Calculated properties

Calculations on N on Si's site next to S on Si's site in diamond cubic Si (space group Fd-3m) (charge 0, spin 1/2, about C3v symmetry, nucleus: Si with 1 S at 2.31 Å and 3 Si at 2.33 to 2.35 Å, with the most spin, mean of 3 alike) with HSE06 (remark: the cell is far too small for this state; sensitive to the k-mesh; the isotropic part lacks core polarization) yield a ²⁹Si principal hyperfine coupling constant (smallest in magnitude) of -10.9 MHz, a middle principal silicon-29 HFC value by magnitude of -10.9 MHz and a largest-magnitude principal component of A(²⁹Si) of -28.6 MHz. With HSE06, we obtain for Ru_i in 4H-carborundum (4H polytype, charge +1, spin 1/2, about Cs symmetry, nucleus: Si with 4 C at 1.86 to 1.93 Å and 1 Ru at 2.63 Å, 2.63 Å from the atom with the most spin) (remark: the isotropic part lacks core polarization) a ²⁹Si principal hyperfine coupling constant (smallest in magnitude) of -35.0 MHz, a middle principal silicon-29 HFC value by magnitude of -35.2 MHz and a largest-magnitude principal component of A(²⁹Si) of -39.5 MHz. With HSE06, we obtain for S_O–Va_O in alpha-quartz silicon(IV) oxide (charge -1, spin 1/2, about C1 symmetry, nucleus: Si with 3 O at 1.62 to 1.63 Å and 1 S at 2.07 Å, 3.59 Å from the atom with the most spin) (remark: a lower, rearranged state exists; the isotropic part lacks core polarization) a ²⁹Si principal hyperfine coupling constant (smallest in magnitude) of -20.8 MHz, a middle principal silicon-29 HFC value by magnitude of -21.3 MHz and a largest-magnitude principal component of A(²⁹Si) of -25.1 MHz. Calculations on Re_Si in zincblende Si0.5Ge0.5 (space group F-43m, No. 216) (an ordered alloy, charge 0, spin 1/2, about D2d symmetry, nucleus: Si with 4 Ge at 2.40 Å, 7.86 Å from the atom with the most spin, mean of 8 alike) with HSE06 (remark: the isotropic part lacks core polarization) yield a ²⁹Si principal hyperfine coupling constant (smallest in magnitude) of -0.86 MHz, a middle principal silicon-29 HFC value by magnitude of -0.99 MHz and a largest-magnitude principal component of A(²⁹Si) of -1.35 MHz.